DFT results

| formula | case | method | remark | nearest-neighbor distance of Sb [Å] |
|---|---|---|---|---|
| antimony interstitial in amorphous Al2O3 | q = 0, average of the lowest-energy sites of the cells | r²SCAN | this method missed its lab check; a learned potential made the glass | 2.13 |
| antimony interstitial in amorphous Si2N2O | q = -1, average of the lowest-energy sites of the cells | r²SCAN | this method missed its lab check; a learned potential made the glass; the guest binds to a flaw of the glass in some cells | 2.22 |